Crystal; Space group; Method; r2SCAN spin Hall conductivity with spin polarization parallel to the spin current [ħ/e S/cm]; Spin Hall conductivity (r2SCAN) [ħ/e S/cm]
TaN; P-62m; r2SCAN, intrinsic part, bands filled at 300 K; 29; -172
Se3Ta; P21/m; r2SCAN, intrinsic part, bands filled at 300 K; 71; -18
Hf2BN; Cmcm; r2SCAN, intrinsic part, bands filled at 300 K; 162; -319
AlNi2Ta; Fm-3m; r2SCAN, intrinsic part, bands filled at 300 K; 0; -167
Hf5ZrN6; C2/m; r2SCAN, intrinsic part, bands filled at 300 K; 70; -217
cubic Laves phase Ir2Lu; -; r2SCAN, intrinsic part, bands filled at 300 K; 0; -248
LiSb4Se7; P-3m1; r2SCAN, intrinsic part, bands filled at 300 K; 5; 46
C5Ta2Zr3; C2/m; r2SCAN, intrinsic part, bands filled at 300 K; 94; -104
GaBi2Te; P4/mmm; r2SCAN, intrinsic part, bands filled at 300 K; 132; 11
Ge2NiY3Zn3; P-62m; r2SCAN, intrinsic part, bands filled at 300 K; 135; 16
OTi4; P2/c; r2SCAN, intrinsic part, bands filled at 300 K; 17; -32
Ge2Ru2Sr; I4/mmm; r2SCAN, intrinsic part, bands filled at 300 K; 39; 100